Calculated properties

formula, symmetry, theory, remark, result
AgAl3As2Te2, No. 115, r2SCAN and r2SCAN+rVV10, signs depend on the cell's orientation, electronic part of the linear electro-optic coefficient r51 -1.40 pm/V; electronic part of the linear electro-optic coefficient r13 -1.47 pm/V
AgZnAlF6, No. 163, r2SCAN meta-GGA, -, highest polar longitudinal optical phonon frequency 657 cm-1